Computed values

| formula | symmetry | functional | result |
|---|---|---|---|
| LiSr₂Pd₄As₃ | P4̄m2, tetragonal | r2SCAN meta-GGA | interband ε_2 at 3 eV 8.2; interband ε_2 at 5 eV 5.1 |
| LaAsS | Pnma, orthorhombic | r2SCAN meta-GGA | interband ε_2 at 0.5 eV 12; interband ε_2 at 0.75 eV 8.9; interband ε_2 at 1 eV 9.6; interband ε_2 at 1.25 eV 9.8; interband ε_2 at 1.5 eV 9.0; interband ε_2 at 2 eV 8.1 |
| Rh₂CuGe | P4/mmm, tetragonal | r2SCAN meta-GGA | interband ε_2 at 3 eV 15; interband ε_2 at 5 eV 6.8 |
| Rh₈Zn₅B₄ | Cmmm, orthorhombic | r2SCAN meta-GGA | interband ε_2 at 3 eV 11; interband ε_2 at 5 eV 8.3 |
| Hf3RhIr2Al3 | P-62m | r2SCAN meta-GGA | interband ε_2 at 0.5 eV 81; interband ε_2 at 0.75 eV 36; interband ε_2 at 1 eV 18; interband ε_2 at 1.25 eV 14; interband ε_2 at 1.5 eV 13; interband ε_2 at 2 eV 20 |
| ScW₄Mo₅ | P4/mmm, tetragonal | r2SCAN meta-GGA | interband ε_2 at 0.5 eV 190; interband ε_2 at 0.75 eV 93; interband ε_2 at 1 eV 51; interband ε_2 at 1.25 eV 43; interband ε_2 at 1.5 eV 37; interband ε_2 at 2 eV 32 |
| La₆CoZn₂ | P6̄2m, hexagonal | r2SCAN meta-GGA | interband ε_2 at 3 eV 9.2; interband ε_2 at 5 eV 5.3 |
| YPt₂In₇ | I4/mmm, tetragonal | r2SCAN meta-GGA | interband ε_2 at 3 eV 14; interband ε_2 at 5 eV 6.7 |
| ZrCoP | Pnma | r2SCAN meta-GGA | interband ε_2 at 0.5 eV 30; interband ε_2 at 0.75 eV 24; interband ε_2 at 1 eV 33; interband ε_2 at 1.25 eV 35; interband ε_2 at 1.5 eV 32; interband ε_2 at 2 eV 23 |
| Ti₂Pd₃Au₃ | R32, rhombohedral | r2SCAN meta-GGA | interband ε_2 at 0.5 eV 10; interband ε_2 at 0.75 eV 2.4; interband ε_2 at 1 eV 9.9; interband ε_2 at 1.25 eV 29; interband ε_2 at 1.5 eV 35; interband ε_2 at 2 eV 18 |
| Sr3Ga2Sn3 | Cmcm | r2SCAN meta-GGA | interband ε_2 at 0.5 eV 44; interband ε_2 at 0.75 eV 29; interband ε_2 at 1 eV 24; interband ε_2 at 1.25 eV 19; interband ε_2 at 1.5 eV 17; interband ε_2 at 2 eV 21 |
| YPd₄CuZn₂ | R3̄m, rhombohedral | r2SCAN meta-GGA | interband ε_2 at 3 eV 10; interband ε_2 at 5 eV 4.9 |
| Rh₃Ir₂Pt₄ | C2/m, monoclinic | r2SCAN meta-GGA | interband ε_2 at 0.5 eV 213; interband ε_2 at 0.75 eV 96; interband ε_2 at 1 eV 64; interband ε_2 at 1.25 eV 47; interband ε_2 at 1.5 eV 39; interband ε_2 at 2 eV 29 |
| KBaAg₂Te₄ | I4mm, tetragonal | r2SCAN+rVV10 | interband ε_2 at 0.5 eV 13; interband ε_2 at 0.75 eV 3.6; interband ε_2 at 1 eV 1.7; interband ε_2 at 1.25 eV 0.92; interband ε_2 at 1.5 eV 0.94; interband ε_2 at 2 eV 0.57 |
| Pt₂RhSb | Cmmm, orthorhombic | r2SCAN meta-GGA | interband ε_2 at 0.5 eV 37; interband ε_2 at 0.75 eV 26; interband ε_2 at 1 eV 25; interband ε_2 at 1.25 eV 29; interband ε_2 at 1.5 eV 32; interband ε_2 at 2 eV 36 |
| Sc₆SnAs₃P₂ | C2/m, monoclinic | r2SCAN meta-GGA | interband ε_2 at 3 eV 12; interband ε_2 at 5 eV 8.0 |
| Pd₅AuAl₆ | Cmmm, orthorhombic | r2SCAN meta-GGA | interband ε_2 at 3 eV 11; interband ε_2 at 5 eV 5.5 |
| TaVW | Imma, orthorhombic | r2SCAN meta-GGA | interband ε_2 at 0.5 eV 19; interband ε_2 at 0.75 eV 15; interband ε_2 at 1 eV 26; interband ε_2 at 1.25 eV 32; interband ε_2 at 1.5 eV 34; interband ε_2 at 2 eV 37 |
| SrMg₃Al₈ | P3m1, trigonal | r2SCAN meta-GGA | interband ε_2 at 0.5 eV 195; interband ε_2 at 0.75 eV 118; interband ε_2 at 1 eV 68; interband ε_2 at 1.25 eV 51; interband ε_2 at 1.5 eV 39; interband ε_2 at 2 eV 26 |
| Ta₂Cr₃Cu | P6₃/mmc, hexagonal | r2SCAN meta-GGA | interband ε_2 at 0.5 eV 100; interband ε_2 at 0.75 eV 57; interband ε_2 at 1 eV 39; interband ε_2 at 1.25 eV 36; interband ε_2 at 1.5 eV 37; interband ε_2 at 2 eV 34 |
| Zr₄SnC₂Te | P6̄m2, hexagonal | r2SCAN meta-GGA | interband ε_2 at 0.5 eV 33; interband ε_2 at 0.75 eV 42; interband ε_2 at 1 eV 32; interband ε_2 at 1.25 eV 23; interband ε_2 at 1.5 eV 20; interband ε_2 at 2 eV 13 |
| CaInAl | P6̄m2, hexagonal | r2SCAN meta-GGA | interband ε_2 at 3 eV 13; interband ε_2 at 5 eV 4.7 |
| HfPdSn | P6₃mc, hexagonal | r2SCAN meta-GGA | interband ε_2 at 0.5 eV 0.01; interband ε_2 at 0.75 eV 4.2; interband ε_2 at 1 eV 30; interband ε_2 at 1.25 eV 19; interband ε_2 at 1.5 eV 12; interband ε_2 at 2 eV 22 |
| VCr2Mn | Immm | r2SCAN meta-GGA | interband ε_2 at 0.5 eV 15; interband ε_2 at 0.75 eV 17; interband ε_2 at 1 eV 26; interband ε_2 at 1.25 eV 33; interband ε_2 at 1.5 eV 32; interband ε_2 at 2 eV 28 |
| La4Al13 | C2/m | r2SCAN meta-GGA | interband ε_2 at 3 eV 15; interband ε_2 at 5 eV 7.1 |
| KBaBiPoO₆ | P2₁/m, monoclinic | r2SCAN meta-GGA | interband ε_2 at 0.5 eV 0.14; interband ε_2 at 0.75 eV 14; interband ε_2 at 1 eV 24; interband ε_2 at 1.25 eV 7.3; interband ε_2 at 1.5 eV 3.3; interband ε_2 at 2 eV 2.1 |
| Ta₈N | P4₂/mnm, tetragonal | r2SCAN meta-GGA | interband ε_2 at 3 eV 14; interband ε_2 at 5 eV 14 |
| BaPtSn | C2/m, monoclinic | r2SCAN meta-GGA | interband ε_2 at 3 eV 7.0; interband ε_2 at 5 eV 6.2 |
| PdAgGa₃ | C2/m, monoclinic | r2SCAN meta-GGA | interband ε_2 at 0.5 eV 82; interband ε_2 at 0.75 eV 61; interband ε_2 at 1 eV 49; interband ε_2 at 1.25 eV 41; interband ε_2 at 1.5 eV 35; interband ε_2 at 2 eV 24 |
| Mg8IrIn2 | Immm | r2SCAN meta-GGA | interband ε_2 at 3 eV 13; interband ε_2 at 5 eV 3.0 |
| PtSn₅ | I4/mcm, tetragonal | r2SCAN meta-GGA | interband ε_2 at 3 eV 15; interband ε_2 at 5 eV 5.0 |
| Sr3RhC4 | C2/m | r2SCAN meta-GGA | interband ε_2 at 3 eV 8.2; interband ε_2 at 5 eV 3.7 |